DFT results

optB88-vdW//r²SCAN+rVV10 predicts that the reaction Mo(CO)6 → Mo(CO)5* + CO at a full inhibitor layer of isopropanol (bound by iPrOH + OH* → C3H7O* + H2O; 3.6 per nm²) on amorphous Al2O3 with 7.2 OH per nm² (1.11 nm² cell) (remark: not checked against measurements; a surface atom is drawn up, over an unknown barrier; from a constrained structure, not a true saddle; one patch of a glass that a learned potential made; the slab has a lower form) has a transition-state energy (relative to the separated reactants) of 3.69 eV and an activation barrier (from the adsorbed state) of 4.30 eV.
optB88-vdW//r²SCAN+rVV10 gives the reaction [C4H10O3Si]H* + Ru(EtCp)2 → [C4H10O3Si]Ru(EtCp)* + EtCpH (Ru(EtCp)2 = bis(ethylcyclopentadienyl)ruthenium) at a full inhibitor layer of butyltrihydroxysilane (bound by Si(nBu)(OH)3 → SiC4H11O3* + H*; 2.8 per nm²) on SiOCH model surface of methylated a-SiO$_{2}$ (2.8 Si-CH$_{3}$/nm², 1.4 OH/nm²) (1.45 nm² supercell) (remark: not checked against measurements; one patch of a glass that a learned potential made; the slab may have a lower form) a transition-state energy (relative to the separated reactants) of 1.27 eV, an activation barrier (from the adsorbed state) of 2.36 eV, a reaction energy (from the separated reactants to the adsorbed products) of 0.22 eV and a reaction energy (from the separated reactants to the separated products) of 1.87 eV.
r²SCAN+rVV10 gives the reaction HfCp(NMe2)3 → Hf(C5H5)(NMe2)2* + NMe2* (HfCp(NMe2)3 = (cyclopentadienyl)tris(dimethylamido)hafnium) at a full inhibitor layer of 1,3-dimethylimidazol-2-ylidene (bound by IMe → C5H7N2* + ½ H2; 3.8 per nm²) on bare Ru(0001) (1.57 nm² cell) (remark: not checked against measurements; a surface atom is drawn up, over an unknown barrier; from a constrained structure, not a true saddle) a transition-state energy (relative to the separated reactants) of 5.13 eV, an activation barrier (from the adsorbed state) of 5.84 eV and a shift of the transition-state energy by the inhibitor (inhibited less uninhibited surface, each at its best site) of 7.62 eV.
rev-vdW-DF2//r²SCAN+rVV10 predicts that the reaction [C2H2N3]* + Mo(CO)6 → [C2H2N3]Mo(CO)5* + CO at a full inhibitor layer of 1,2,4-triazole (bound by triazole + NH2* → C2H2N3* + NH3; 3.4 per nm²) on amorphous Si$_{3}$N$_{4}$ with surface densities of 4.3 NH$_{2}$ and 4.3 NH per nm² (1.16 nm² supercell) (remark: not checked against measurements; its edge-sharing tetrahedra may be unusually reactive; one patch of a glass that a learned potential made; the slab has a lower form) has a transition-state energy (relative to the separated reactants) of 0.76 eV, an activation barrier (from the adsorbed state) of 1.30 eV, a reaction energy (from the separated reactants to the adsorbed products) of 0.08 eV and a reaction energy (from the separated reactants to the separated products) of 0.24 eV.
ωB97M-V//r²SCAN+rVV10 predicts that the reaction O-H* + Hf(NMe2)4 → O-Hf(NMe2)3* + HNMe2 (Hf(NMe2)4 = tetrakis(dimethylamido)hafnium) at a full inhibitor layer of iodoethane (bound by EtI → C2H5* + I*; 1.7 per nm²) on a-HfO$_{2}$ with a surface OH coverage of 6.7 per nm² (1.19 nm² supercell) (remark: not checked against measurements; one patch of a glass that a learned potential made; other bonds change too) has a transition-state energy (relative to the separated reactants) of -1.83 eV, a shift of the transition-state energy by the inhibitor (inhibited less uninhibited surface, each at its best site) of 0.30 eV, a reaction energy (from the separated reactants to the adsorbed products) of -2.63 eV and a reaction energy (from the separated reactants to the separated products) of -1.41 eV.
r²SCAN+rVV10 predicts that the reaction Mo(MeCp)(CO)2(NO) → Mo(MeCp)(CO)2* + NO* (Mo(MeCp)(CO)2(NO) = dicarbonyl(methylcyclopentadienyl)(nitrosyl)molybdenum) on Mo(110) (clean surface) (1.12 nm² supercell) (remark: this method missed its lab check on barriers) has a transition-state energy (relative to the separated reactants) of -5.02 eV.
r²SCAN+rVV10 gives the reaction HfCp(NMe2)3 → C11H22HfN3* + H* (by C-H scission; HfCp(NMe2)3 = (cyclopentadienyl)tris(dimethylamido)hafnium) at a full inhibitor layer of HCOOH (bound by HCOOH → CHO2* + ½ H2; 7.4 per nm²), less one molecule per cell, on W(110) (clean surface) (1.48 nm² supercell) (remark: not checked against measurements) a transition-state energy (relative to the separated reactants) of 0.00 eV, an activation barrier (from the adsorbed state) of 1.04 eV and a shift of the transition-state energy by the inhibitor (inhibited less uninhibited surface, each at its best site) of 3.21 eV.
r²SCAN on r²SCAN+rVV10 geometries gives the reaction Si-C + H2O → Si-OH + H-C of one molecule with one Si-C bond in a-SiC:H with 42 at.% H (modeled as Si$_{40}$C$_{44}$H$_{60}$) (lowest obtained in a survey of bonds of the same type) (remark: barely checked against measurements; the glass is a bond-switching model; probably about 0.2 eV too low, to judge by coupled cluster on molecules) a transition-state energy (relative to the free gas and the empty glass) of 1.20 eV.